With DFT-r2SCAN, we obtain for the (101̄0) surface of D019 Ir₃W a vacuum work function of 5.18 eV. With DFT-r2SCAN, we obtain for the (010) surface of IrMn₅ (Cmmm) a vacuum work function of 4.24 eV.